Simulation summary

When a Br_Te center in SScTe (Cmcm, orthorhombic) (site fraction 1/12) is calculated with TM, the electronic DOS in a window of about ±0.4 eV centered on the Fermi energy is 0.313 states/eV per atom.
We ran HISS on cubic Nb3Sn and found that its electronic DOS in a window of about ±0.4 eV centered on the Fermi energy is 0.918 states/eV per atom.
When a Ge_Ga center in BFe6Ga2 (P31m, trigonal) (site fraction 1/6) is calculated with DFT (PBEsol), the electronic DOS in a window of about ±0.4 eV centered on the Fermi energy is 0.735 states/eV per atom, the electron spin polarization in an energy window around EF is -30.00 %, the net μ_spin per cell is 37.17 μB and the largest on-site spin moment is 2.304 μB.
We ran hybrid DFT (HSE06) on a neutral Ta_W center in Ta5W2 (R-3m, rhombohedral) (28-atom host supercell) and found that its electronic DOS in a window of about ±0.4 eV centered on the Fermi energy is 0.776 states/eV per atom.
When a Cr_V center in Hf2Te6V (P-1, triclinic) (site fraction 1/4) is calculated with r2SCAN+rVV10, the electronic DOS in a window of about ±0.4 eV centered on the Fermi energy is 0.368 states/eV per atom, the electron spin polarization in an energy window around EF is 42.35 %, the net μ_spin per cell is 7.771 μB and the largest on-site spin moment is 3.244 μB.
When a neutral Vac_Cu center (site 2 of 2) in ordered Cu3In0.5Ga0.5 (P-6m2, hexagonal) (24-atom host supercell) is calculated with DFT (r2SCAN), the electronic DOS in a window of about ±0.4 eV centered on the Fermi energy is 0.313 states/eV per atom.
We ran rVV10 on AuIn3Rh2Y3 (P31m, trigonal) and found that its electronic DOS in a window of about ±0.4 eV centered on the Fermi energy is 0.641 states/eV per atom.
When a Ti_Eu center in EuI4La (C2/c, monoclinic) (site fraction 1/4) is calculated with hybrid DFT (HSE06) (remark: doubtful), the electronic DOS in a window of about ±0.4 eV centered on the Fermi energy is 0.106 states/eV per atom.
We ran DFT (r2SCAN) on a neutral Vac_Sn center (next to 4 Si) in CSi4Sn (Cm, monoclinic) (36-atom host supercell) and found that its electronic DOS in a window of about ±0.4 eV centered on the Fermi energy is 0.205 states/eV per atom.
When a neutral As_Pd center (site 3 of 3) in As3La2Pd4Te (P-4m2, tetragonal) (30-atom host supercell) is calculated with DFT (r2SCAN), the electronic DOS in a window of about ±0.4 eV centered on the Fermi energy is 0.437 states/eV per atom.
When C substituting for B in BaIr2BP (I4mm) (1 in 5) is calculated with DFT (PBEsol), the electronic DOS in a window of about ±0.4 eV centered on the Fermi energy is 0.280 states/eV per atom.
We ran GAM on O substituting for F (2-fold site) in Rb2TiF5 (P4/mmm) (1 in 20) and found that its electronic DOS in a window of about ±0.4 eV centered on the Fermi energy is 0.304 states/eV per atom, its electron spin polarization in an energy window around EF is 98.88 %, its net μ_spin per cell is 3 μB and its largest on-site spin moment is 0.859 μB.